First-principles data

| compound | system | theory | remark | BE(Si 2p3/2) relative to E_vac of the surface prior to adsorption (single-line experimental calibration) [eV] | ΔBE(Si 2p3/2) vs. the substrate peak [eV] | initial-state component of the Si 2p3/2 binding energy shift with respect to the substrate line [eV] | Si 2p3/2 XPS shift due to final-state effects, measured from the substrate's own peak [eV] |
|---|---|---|---|---|---|---|---|
| Si(100)-(2×1), with one OH and one H on each dimer, and every OH on the same side of the row | surface Si atom (bonded to O and 2 Si, and to F of the adsorbate; 0.7 Å below the adsorbate-free surface's top heavy atom) beside reacted SF4 (split into F2S (with no bond to the surface) and 2 × F (on Si)), coverage 0.85 per nm² | r2SCAN ΔSCF on r2SCAN+rVV10 geometries | its lab check passed, but had no case like this; the surface is metastable, as it has a lower form; other products may be lower | 105.61 | 2.04 | 1.25 | 0.79 |